| crystal | space group | case | method | remark | result | experiment |
|---|---|---|---|---|---|---|
| Li-Pt-Zn compound LiPt₂Zn | I4/mmm, tetragonal | - | r²SCAN | - | volume 13.6 Å^3/atom | - |
| potassium hexachloroplumbate(IV) | Fm3̄m, cubic | - | HSE | - | calculated minimum vertical gap between the valence and conduction bands 2.22 eV | - |
| Li-Ir-Sn compound LiIrSn₄ | I4/mcm, tetragonal | - | r²SCAN | - | net spin moment 0.00 μ_B/atom | - |
| La-Mg-Zn compound LaMgZn₂ | Cmcm, orthorhombic | - | GGA-PBEsol | - | heat of formation -0.25 eV per atom | - |
| stannous bromide | Pnma, orthorhombic | - | DD-r2SCANH with spin-orbit coupling | - | DD-r2SCANH minimum direct gap minus fundamental gap 0.00 eV | - |
| La-Rh-In compound LaRhIn₄ | Pmma, orthorhombic | - | the RPA on formation and cohesion (on PBEsol's orbitals) | from fcc In | RPA formation energy -0.52 eV per atom | - |
| potassium pentafluorobismuthate(III) | Pnma, orthorhombic | - | r2SCAN+rVV10 | - | G 20 GPa; modulus of elasticity 51 GPa | - |
| FeAlO3 | R-3 | - | r2SCAN+U | - | calculated band-gap energy 2.47 eV | - |
| LaCd3Bi3 | R-3 | - | r²SCAN | - | net spin moment 0.00 μ_B/atom | - |
| cadmium gallium antimonide (Cd₃GaSb₃) | Pca2₁, orthorhombic | - | r2SCAN+rVV10 | - | heat of formation -0.06 eV per atom | - |
| Mg₄P₂Po | Fd3̄m, cubic | - | r2SCANh | - | calculated minimum vertical gap between the valence and conduction bands 2.12 eV; density 3.46 g/cm^3 | - |
| double perovskite Ba₂YSbO₆ | - | - | GGA-PBE | - | density 6.28 g/cm^3; decomposition energy (negative if stable) -98 meV atom⁻¹; E_coh 5.60 eV per atom | - |
| lithium gallium germanide (LiGaGe) | P6₃mc, hexagonal | - | GGA-PBE | - | density 4.66 g/cm^3; decomposition energy (negative if stable) 9 meV atom⁻¹; E_coh 2.93 eV per atom; density of states at the Fermi level 0.08 per eV per atom | density = 4.84 g/cm³ (hexagonal, from lattice constants) |
| Heusler Ru2TiSn | Fm-3m | temperature: 300 | scattering in proportion to the density of states in r2SCAN with spin-orbit coupling | - | Seebeck coefficient S at 300 K and zero doping for a scattering rate proportional to the density of states 246 uV/K | - |
| palladium platinum bromide (PdPtBr₄) | P1̄, triclinic | - | HSE06+D3 | - | volume 24.7 Å^3/atom | - |
| Nb-Mo-Rh compound NbMo₂Rh | P4₂/mmc, tetragonal | - | r²SCAN | - | net spin moment 0.00 μ_B/atom | - |
| lanthanum nickel titanium oxide (La₂NiTiO₆) | P2₁/m, monoclinic | - | GGA-PBE | - | density 6.43 g/cm^3; decomposition energy (negative if stable) 63 meV atom⁻¹; E_coh 6.55 eV per atom | - |
| Sr₂NiO₃Cl | P4/nmm, tetragonal | - | r²SCAN | - | heat of formation -2.35 eV per atom | - |
| sodium calcium germanide (Na₂CaGe) | Pmmn, orthorhombic | - | r²SCAN | - | volume 26.4 Å^3/atom | - |
| Re-Ga compound Re₂Ga | I4/mmm, tetragonal | - | GGA-PBE | - | G 108 GPa; modulus of elasticity 284 GPa | - |
| Fr₂CdSnPo₄ | C2/c, monoclinic | - | r2SCAN+rVV10 | - | heat of formation -0.60 eV per atom | - |
| SmMgSn2 | P4/mmm | - | the free ion's multiplets | - | μ_eff (free f ion, 300 K) 1.6 μ_B | - |
| CaB2S4 | I-4 | - | the Wannier-Mott model (on r2SCAN's masses and permittivity) | - | excitonic binding energy E_B from the Mott–Wannier model 0.364 eV; Wannier-Mott exciton radius 3.7 Å | - |
| bismuth cobalt iridium oxide (BiCoIrO₆) | P312, trigonal | - | r²SCAN | - | net spin moment 0.00 μ_B/atom | - |
| Ti-Ta-Tc compound Ti₃Ta₂Tc₃ | P4mm, tetragonal | - | r2SCAN+rVV10 | - | volume 15.6 Å^3/atom | - |
| Ta-W-Ga compound TaW₂Ga | Fm3̄m, cubic | - | r²SCAN | - | density 16.05 g/cm^3; decomposition energy (negative if stable) 421 meV atom⁻¹; E_coh 6.42 eV per atom; density of states at the Fermi level 0.98 per eV per atom | - |
| MgSiO3 | Pnma | - | GGA-PBE | - | calculated minimum vertical gap between the valence and conduction bands 5.54 eV | MgSiO3 (enstatite, Pbca): band gap = 8.8 eV (300 K, normal-incidence specular reflectance) |
| tetragonal spinel MnV₂O₄ | I4₁/a, tetragonal | double counting: following, kelvin: 1200 | PBEsol+DMFT at 1200 K | - | magnetic-ion character at the poorer band edge in DMFT, set to 0 if gapless or if a wide band determines the gap 88 % | - |
| double perovskite Sr₂CoUO₆ | - | - | r2SCAN+U | - | largest altermagnetic splitting between spin-up and spin-down bands 0.10 eV; mean altermagnetic band splitting 0.020 eV; energy gain of the most stable altermagnetic configuration over the lowest non-altermagnetic one 0.0 meV per magnetic atom | - |
| Cd₂FeOCl₅ | C2/m, monoclinic | - | r2SCAN+U | - | maximum local magnetic moment 3.57 μ_B; saturation magnetization 0.00 T; E(lowest non-FM order) − E(FM) -291 meV per magnetic atom | - |
| gadolinium gallium fluoride (GdGaF₆) | R3̄, rhombohedral | - | r²SCAN | - | maximum local magnetic moment 6.85 μ_B; saturation magnetization 0.68 T; E(lowest non-FM order) − E(FM) 0.0 meV per magnetic atom | - |
| rutile (titania) | - | - | HSE | - | calculated band-gap energy 3.39 eV | band gap = 3.0 eV (rutile, direct) |